{"formula": "Pb2Si3Ge5", "sg": "R3m, no. 160", "xc": "PBE", "density [g/cm³]": 5.478, "mean distance to the nearest neighbour [Å]": 2.514, "lattice constant a [Å]": 4.163, "lattice constant c [Å]": 52.20, "mean distance from the Pb site to its 4 nearest neighbours [Å]": 2.699}
{"formula": "Zr3Ti2N5", "sg": "R-3m, no. 166", "xc": "PBE", "density [g/cm³]": 6.560, "mean distance to the nearest neighbour [Å]": 2.223, "lattice constant a [Å]": 3.160, "lattice constant c [Å]": 38.59, "mean distance from the Ti site to its 6 nearest neighbours [Å]": 2.176}
{"formula": "Mo", "sg": "I4/mmm, no. 139", "xc": "PBE", "density [g/cm³]": 9.894, "mean distance to the nearest neighbour [Å]": 2.639, "lattice constant a [Å]": 2.639, "lattice constant c [Å]": 4.626, "mean distance from the Mo site to its 12 nearest neighbours [Å]": 2.861, "observed": "Mo (bcc, Im-3m): density 10.2 g/cm³ (298 K)"}
{"formula": "In2AsSb", "sg": "Pmn21, no. 31", "xc": "PBEsol", "density [g/cm³]": 5.647, "mean distance to the nearest neighbour [Å]": 2.681, "lattice constant a [Å]": 4.461, "lattice constant b [Å]": 8.948, "lattice constant c [Å]": 6.281, "mean distance from the In site to its 4 nearest neighbours [Å]": 2.733}
{"formula": "Nb3TaSi3Ge", "sg": "Pm, no. 6", "xc": "PBEsol", "density [g/cm³]": 7.990, "mean distance to the nearest neighbour [Å]": 2.591, "lattice constant a [Å]": 5.021, "lattice constant b [Å]": 3.327, "lattice constant c [Å]": 7.671, "β of the conventional cell [°]": 90.02}
{"formula": "ZnCa3O4", "sg": "Pm-3m, no. 221", "xc": "PBE", "density [g/cm³]": 3.910, "mean distance to the nearest neighbour [Å]": 2.366, "lattice constant a [Å]": 4.733, "mean distance from the Ca site to its 6 nearest neighbours [Å]": 2.366}
{"formula": "GaMn3N", "sg": "Pm-3m, no. 221", "xc": "PBEsol", "density [g/cm³]": 7.986, "mean distance to the nearest neighbour [Å]": 2.017, "lattice constant a [Å]": 3.725, "mean distance from the Mn site to its 2 nearest neighbours [Å]": 1.862, "observed": "a = 3.903 Å (perovskite type, powder, 293 K)"}
{"formula": "SnTiN2", "sg": "Ima2", "xc": "PBEsol", "density [g/cm³]": 5.453, "mean distance to the nearest neighbour [Å]": 1.996, "lattice constant a [Å]": 5.830, "lattice constant b [Å]": 7.861, "lattice constant c [Å]": 5.172, "mean distance from the Ti site to its 4 nearest neighbours [Å]": 1.927}